Relaxed structures from a DFT study of Ga on As's site near the interface of Al2O3 on In0.5Ga0.5As(110)

They can include metastable forms and reference structures, such as a clean host or a free molecule. Learned potentials proposed many of the starting structures, and made any amorphous part.

A periodic cell (Al120As107Ga61H8In48O180, charge -1, net moment 1 μB), relaxed in HSE06:
524
Lattice="11.849 12.4576 0 -11.849 12.4576 0 0.4713 -0.3127 30.4117" pbc="T T T"
As 1.631 4.106 0.168
As 1.605 8.201 0.204
As 7.364 8.25 0.17
As -4.493 8.254 0.178
As 1.625 16.565 0.164
As 1.626 20.672 0.198
As -10.223 12.415 0.33
As 1.612 12.402 0.317
As -4.028 16.602 0.445
As 7.815 16.587 0.425
Ga 3.078 6.163 0.499
Ga 3.082 18.62 0.494
Ga -2.77 14.369 0.647
Ga 9.083 14.355 0.628
Ga -2.953 6.447 0.657
Ga -2.912 10.027 0.722
Ga 8.943 10.03 0.698
Ga -2.938 18.911 0.664
Ga 2.726 10.263 0.825
As -4.098 12.281 0.835
As 7.746 12.275 0.818
Ga -9.123 10.278 0.853
Ga -9.11 14.531 0.895
Ga 2.724 14.521 0.877
H -3.28 12.292 2.113
H 8.556 12.286 2.1
In 0.211 4.107 2.372
In 0.259 8.196 2.45
In 0.211 16.566 2.376
In 0.267 20.658 2.441
In -5.793 8.185 2.465
In 6.058 8.187 2.456
In -11.692 12.335 2.503
In 0.155 12.331 2.502
In -5.738 16.603 2.502
In 6.105 16.591 2.483
As -1.37 2.007 2.627
As 4.433 6.144 2.584
As -1.422 6.176 2.562
As -7.44 10.232 2.63
As -1.414 10.218 2.648
As 4.399 10.226 2.617
As -1.367 14.466 2.644
As 4.445 14.545 2.616
As -7.389 14.551 2.631
As -1.414 18.64 2.571
As 4.435 18.596 2.578
As -1.41 22.678 2.623
In -6.008 12.373 2.697
In 5.83 12.369 2.682
As 1.678 4.079 4.585
Ga -2.835 6.143 4.63
As -4.239 8.201 4.591
As 1.722 8.18 4.625
As 7.605 8.203 4.587
Ga 8.973 10.273 4.629
As -10.134 12.36 4.626
As 1.707 12.358 4.63
Ga 8.98 14.429 4.638
As -4.205 16.527 4.627
As 1.675 16.539 4.588
As 7.64 16.519 4.606
Ga -2.833 18.61 4.64
As 1.728 20.64 4.617
Ga 3.114 6.113 4.662
Ga -8.789 10.268 4.713
Ga -2.874 10.272 4.661
Ga 3.056 10.266 4.707
As -4.266 12.362 4.677
As 7.574 12.358 4.659
Ga -2.863 14.437 4.661
Ga -8.795 14.471 4.697
Ga 3.047 14.47 4.691
Ga 3.114 18.571 4.655
As -1.506 1.958 6.705
In 0.083 4.038 6.666
As -1.5 6.12 6.711
As 4.435 6.109 6.737
In -5.818 8.184 6.693
In 0.088 8.196 6.67
In 6.028 8.186 6.696
As -1.501 10.281 6.711
As 4.437 10.271 6.75
In 0.099 12.356 6.701
As -1.504 14.424 6.735
In -5.806 16.503 6.72
In 0.084 16.508 6.675
In 6.039 16.496 6.697
As -1.503 18.586 6.724
As 4.44 18.564 6.726
In 0.09 20.657 6.659
As -1.501 22.739 6.668
In 0.102 24.809 6.689
As -7.403 10.27 6.753
In -5.828 12.361 6.784
In 6.015 12.362 6.772
As -7.424 14.439 6.76
As 4.414 14.438 6.753
Ga 8.977 10.27 8.728
As 1.666 20.639 8.748
As 1.64 4.027 8.777
Ga -2.866 6.103 8.791
Ga 3.018 6.096 8.771
As -4.226 8.183 8.774
As 1.665 8.188 8.757
As 7.61 8.189 8.78
Ga -8.809 10.254 8.799
Ga -2.87 10.269 8.78
Ga 3.04 10.262 8.805
As -10.175 12.335 8.781
As 1.663 12.34 8.797
As 7.603 12.345 8.834
Ga -8.824 14.423 8.82
Ga -2.862 14.416 8.831
Ga 3.016 14.428 8.818
Ga 8.988 14.403 8.795
As -4.226 16.491 8.811
As 1.638 16.495 8.787
As 7.621 16.479 8.783
Ga -2.868 18.574 8.81
Ga 3.028 18.56 8.761
As -4.236 12.347 8.851
As 4.406 6.083 10.803
In -5.837 8.163 10.843
In 0.078 8.189 10.843
In 5.983 8.155 10.847
As -7.406 10.248 10.839
As 4.433 10.26 10.845
In 5.998 16.455 10.847
As 4.428 18.546 10.789
In 0.056 20.647 10.821
As -1.546 22.712 10.777
As -1.524 1.934 10.881
In 0.073 4.006 10.89
As -1.514 6.097 10.874
As -1.536 10.264 10.851
In 0.082 12.333 10.895
In 11.932 12.312 10.868
In -5.864 12.357 10.914
In 5.996 12.36 10.924
As -7.449 14.426 10.887
As -1.537 14.402 10.935
As 4.375 14.41 10.888
In -5.84 16.475 10.88
In 0.063 16.478 10.901
As -1.539 18.552 10.908
Ga 8.912 10.19 12.829
Ga 3.064 18.554 12.834
As 1.711 20.64 12.85
As 1.718 4.036 12.945
Ga -2.951 6.06 12.909
Ga 3.077 6.102 12.873
As 1.717 8.185 12.881
Ga -8.735 10.25 12.921
Ga 3.134 10.243 12.948
Ga -3.004 10.285 12.856
As -10.081 12.327 12.895
As 7.5 8.115 12.952
As -4.301 8.154 12.957
As 1.718 12.293 12.951
As 7.525 12.31 13.023
Ga -8.774 14.413 12.998
Ga -2.941 14.382 13.018
Ga 3.057 14.393 13.007
Ga 8.927 14.356 12.955
As -4.358 16.433 13.039
As 7.541 16.448 12.955
As 1.699 16.486 12.956
Ga -2.995 18.507 12.951
As -4.369 12.349 13.053
In -0.046 8.194 14.805
As -1.616 10.243 14.836
In 11.823 12.133 14.758
In -0.063 20.64 14.764
As -1.359 1.931 14.884
As -1.532 6.064 14.925
Ga 10.109 10.249 14.876
In 0.003 12.273 14.922
As 4.321 18.558 14.948
In 0.118 4.035 15.006
As 4.311 6.088 15.013
As -7.405 10.267 15.048
As 4.495 10.267 15.039
As -1.42 14.42 15.002
In 0.118 16.51 15.045
In 5.922 16.47 15.044
As -1.577 18.517 14.976
In -5.889 8.137 15.063
In 5.991 8.123 15.126
As 4.416 14.365 15.122
As -7.518 14.355 15.205
In -5.937 16.451 15.192
In -5.719 12.362 15.371
In 6.207 12.362 15.362
Ga 2.507 6.359 16.705
Ga 2.53 18.774 16.651
Ga -9.131 9.903 16.775
Ga 2.765 9.962 16.765
Ga -2.933 10.254 16.916
As 7.838 16.292 16.874
Ga -2.906 6.015 16.971
Ga 8.95 10.191 16.959
As -10.319 12.155 17.005
As 1.657 12.232 16.957
Ga 2.796 14.422 17.003
As -3.972 16.272 17.01
As 1.047 8.238 17.085
Ga 9.412 14.23 17.09
Ga -9.158 14.424 17.094
Ga -2.906 18.494 17.078
As 1.029 20.637 17.064
As -4.297 8.069 17.176
As 1.363 4.147 17.339
As 7.517 8.054 17.3
Ga -2.297 14.23 17.323
As 1.439 16.621 17.315
As -4.064 12.411 17.433
As 7.8 12.407 17.47
H -8.377 9.482 18.223
H 3.494 9.548 18.208
H 7.103 16.304 18.194
O 3.531 19.122 18.248
O 3.51 6.683 18.294
O -1.523 10.028 18.287
H -4.713 16.322 18.333
O -1.434 22.436 18.326
O -1.268 2.619 18.428
O -1.123 15.33 18.475
Al -0.389 23.834 18.565
O -1.96 5.466 18.79
Al -0.718 4.224 18.94
O -8.43 13.938 18.919
O 3.362 13.972 18.87
O -1.921 18.071 18.89
O -1.39 12.993 19.002
O 10.56 12.693 19.108
O -6.867 16.616 19.135
O 4.998 16.577 19.099
Al -0.571 16.935 19.113
Al -0.884 11.393 19.196
Al 2.093 12.634 19.305
Al 3.808 5.405 19.439
Al 3.856 8.033 19.414
Al -9.648 12.568 19.358
Al 3.836 17.832 19.381
Al 3.879 20.456 19.372
Al -4.772 8.473 19.632
O -6.571 9.102 19.593
O 5.229 9.147 19.634
Al 7.073 8.632 19.703
Al -2.087 9.142 19.732
O -3.774 9.899 19.722
O 5.874 11.871 19.68
O 0.914 23.58 19.735
O -3.038 7.68 19.82
O 8.017 10.105 19.807
O 0.749 11.228 19.757
Al -2.008 21.738 19.836
Al -0.714 1.646 19.916
Al 4.036 15.196 19.947
Al -0.697 14.326 19.957
Al -7.812 15.225 19.987
O -3.031 20.312 19.952
O -5.532 11.634 20.099
O 2.805 4.154 20.225
Al -2.829 6.048 20.223
O 2.825 16.622 20.217
O 1.125 1.332 20.259
O 2.289 8.45 20.319
Al 4.828 10.735 20.326
O -8.544 11.275 20.261
O 3.144 11.338 20.255
O 1.093 13.869 20.259
Al -2.862 18.65 20.279
O 2.337 20.815 20.341
Al -6.894 10.636 20.408
O -5.899 14.846 20.437
O 5.968 14.83 20.435
Al 6.248 16.539 20.367
Al -5.598 16.582 20.384
O 0.71 18.179 20.416
O 4.604 19.097 20.381
O -4.485 5.432 20.505
O 0.798 5.826 20.5
O 4.533 6.677 20.453
Al 1.86 10.16 20.534
O -4.505 17.967 20.534
Al 6.327 13.156 20.646
Al 1.981 22.544 20.577
O -0.906 3.593 20.651
O -0.564 8.597 20.696
O -0.913 16.101 20.749
O -1.778 10.806 20.765
Al -3.731 11.252 20.776
Al -5.51 13.213 20.773
O -0.485 21.018 20.755
Al 0.834 7.486 20.937
Al 0.838 19.864 20.905
O 10.104 10.66 21.026
Al 8.451 11.223 21.019
O -3.784 13.049 21.118
O 8.049 12.968 21.103
O -5.072 7.986 21.414
Al 1.692 4.697 21.486
O 6.731 8.054 21.45
Al 1.689 17.112 21.476
Al -5.92 6.404 21.551
Al 5.907 6.456 21.572
O 3.569 14.612 21.618
O -1.178 13.688 21.678
O 10.654 13.663 21.682
O -8.29 14.65 21.662
Al 1.863 1.841 21.767
O -1.978 5.966 21.834
Al 1.875 14.278 21.776
O -6.432 17.081 21.875
O 5.429 17.054 21.864
O -2.009 18.461 21.881
Al -0.677 10.002 21.978
O 5.026 10.321 22.11
O -6.589 12.916 22.084
O 5.378 12.942 22.091
Al -0.55 22.407 22.073
Al -1.561 4.233 22.174
O 1.179 10.008 22.158
O -6.812 10.217 22.159
Al -2.821 13.928 22.241
Al 8.997 13.912 22.217
Al -1.634 16.727 22.237
O 1.294 22.458 22.205
O -4.062 10.542 22.416
O 1.147 3.258 22.483
O 7.77 10.577 22.544
O 1.179 15.699 22.505
Al -5.329 9.28 22.577
Al 6.466 9.357 22.592
O -3.093 15.658 22.618
O 8.794 15.655 22.582
O 2.647 17.943 22.702
O 0.614 19.549 22.726
O 2.634 5.487 22.753
O 0.595 7.192 22.762
O 1.419 12.997 22.937
Al 4.868 14.491 22.919
Al -1.198 7.202 22.987
Al -0.37 12.92 23.042
Al 11.493 12.916 23.043
O -10.407 13.024 22.952
Al -7.021 14.476 22.988
Al -1.171 19.655 23.017
O 5.183 19.125 23.121
O 5.19 6.676 23.165
O -1.437 8.93 23.189
Al 4.804 11.718 23.248
Al 4.34 5.1 23.33
O -0.812 11.29 23.303
Al -7.059 11.655 23.263
Al 4.34 17.544 23.303
O -1.322 21.369 23.304
O 11.144 11.287 23.397
O -0.681 4.443 23.686
Al 1.959 9.721 23.709
O -2.898 12.955 23.719
O 8.973 12.954 23.711
O -0.688 16.872 23.706
Al 2.016 22.163 23.78
Al 1.981 6.686 23.93
O 2.908 8.256 23.863
O -5.384 14.476 23.889
O 6.509 14.539 23.866
Al 1.994 19.109 23.915
O 2.918 20.673 23.875
Al -3.872 11.446 23.965
O -7.544 15.932 24.028
O 4.305 15.919 23.993
O 3.171 10.999 24.118
Al 7.963 11.482 24.093
O 4.102 13.28 24.098
Al -4.233 15.805 24.118
Al 7.676 15.857 24.078
O -5.66 8.749 24.201
O 6.123 8.81 24.218
O -8.596 10.941 24.167
O -5.569 11.745 24.213
O -7.743 13.246 24.158
O -0.627 1.627 24.333
Al 0.504 3.059 24.262
O 6.252 11.793 24.278
Al 0.494 15.479 24.273
Al 4.54 7.708 24.422
O -0.655 14.059 24.351
Al 4.562 20.14 24.404
Al 2.376 13.014 24.453
Al -9.485 13.081 24.482
O -1.709 6.748 24.609
Al -1.124 10.084 24.601
O 6.979 17.285 24.643
O -1.707 19.166 24.621
O -4.917 17.247 24.665
Al -1.077 22.553 24.677
O 2.088 2.301 24.943
O 3.623 6.085 24.922
O 0.704 9.741 24.917
O 2.076 14.702 24.93
O 3.645 18.506 24.895
O -2.968 10.336 24.971
O 8.918 10.356 25.033
O 0.757 22.194 24.983
Al -0.592 5.383 25.239
Al 6.119 13.319 25.205
Al -2.314 13.793 25.224
Al 9.589 13.82 25.194
Al -5.813 13.195 25.272
O 8.869 15.438 25.334
Al -0.585 17.814 25.252
O 0.927 6.44 25.402
O -3.006 15.426 25.354
O 0.94 18.873 25.392
Al 3.706 15.257 25.508
Al -8.127 15.304 25.561
O 0.259 3.885 25.83
O 0.271 16.319 25.837
Al -5.266 8.534 25.919
Al 6.563 8.535 25.924
O 7.777 12.982 25.926
Al 3.287 11.021 25.968
Al -8.497 11.088 26
O -9.756 12.328 26.047
O 2.067 12.297 26.037
O -4.11 12.984 25.963
O -4.297 7.042 26.091
Al -2.548 7.064 26.148
O -6.996 8.199 26.126
O -4.304 19.496 26.07
O 4.841 8.176 26.161
Al -2.552 19.494 26.151
O -6.891 11.51 26.336
O -6.822 14.304 26.337
O 5.034 14.274 26.298
Al -4.986 17.8 26.295
Al 6.882 17.802 26.286
O -1.067 10.335 26.381
O 4.878 11.328 26.359
O -1.033 22.773 26.462
Al 3.805 5.661 26.647
Al 3.814 18.082 26.623
O 3.012 4.034 26.725
O -1.624 5.68 26.745
O 3.024 16.455 26.694
O 2.505 9.709 26.84
Al 0.654 9.962 26.777
Al -2.848 10.132 26.791
Al 9.009 10.097 26.834
O -1.613 18.12 26.76
Al 0.708 22.423 26.82
O -4.687 9.85 26.932
O -1.737 13.914 26.873
O 10.14 13.924 26.851
O 2.571 22.22 26.863
O 7.161 9.819 26.968
O 5.39 5.451 27.092
Al 1.199 6.846 27.149
Al 9.016 15.533 27.141
O 5.402 17.91 27.069
Al 1.222 19.287 27.136
Al 1.34 3.706 27.219
Al -2.841 15.546 27.158
Al 1.355 16.138 27.22
O -2.387 8.397 27.283
O -2.369 20.82 27.291
O 2.939 19.442 27.418
O 2.912 6.99 27.456
Al 3.751 8.593 27.537
O -4.095 16.8 27.488
O 7.755 16.78 27.47
Al 3.78 21.049 27.516
O 0.303 8.294 27.59
O 0.352 20.741 27.604
Al 5.747 10.71 27.724
Al -6.063 10.765 27.703
Al -3.906 12.837 27.723
Al 7.925 12.81 27.698
O 0.97 2.019 27.809
Al -10.058 12.828 27.819
Al 1.773 12.808 27.798
O 0.96 14.459 27.808
O 0.762 5.29 27.945
O 0.787 17.735 27.937
O -2.755 11.504 27.976
O 0.509 11.489 27.954
O 9.088 11.502 27.977
Al 4.97 13.675 28.049
O 0.548 23.959 27.97
Al -6.866 13.698 28.082
Al -0.736 1.89 28.235
Al -0.744 14.341 28.242
O 8.068 14.458 28.238
O -1.43 3.535 28.309
Al -0.973 5.234 28.333
O 6.289 12.344 28.255
O -5.536 12.369 28.307
O -8.432 13.042 28.278
O 3.396 13.055 28.258
O -3.779 14.482 28.273
O -1.423 15.99 28.32
Al -0.948 17.683 28.344
O -7.059 9.59 28.487
Al -1.18 8.27 28.622
O 4.753 9.553 28.555
Al -1.146 20.715 28.617
Al -1.11 11.505 28.784
Al 10.751 11.5 28.751
Al 6.974 15.782 28.827
Al -4.875 15.806 28.851
O 5.457 15.035 28.975
O -6.392 15.057 29.015
O -1.336 6.617 29.343
O -1.302 19.069 29.352
O -1.266 9.833 29.486
O -1.141 13.193 29.499
O 10.713 13.188 29.479
O -1.256 22.287 29.464
H 4.619 18.31 29.749
H 4.621 5.861 29.76
